First-principles data

- rutile HfO2 (P42/mnm): PBEsol ρ_calc 9.389 g/cm3, ⟨dNN⟩ 2.080 Å, a 4.820 Å, c-axis lattice parameter 3.205 Å, mean distance d_avg of the 6 nearest atoms from the Hf site 2.081 Å [experiment: HfO2 (phase not stated): density = 10.2 g/cm³]
- Al2 Ga1 In2 N5 (R3m), (0001) biaxial strain, ε = +2.4%: PBEsol a 3.355 Å, c-axis lattice parameter 40.12 Å, ρ_calc 5.391 g/cm3, ⟨dNN⟩ 1.958 Å, shortest Al–neighbor distance in the first coordination shell 1.867 Å, maximum first-shell bond length around aluminum 2.009 Å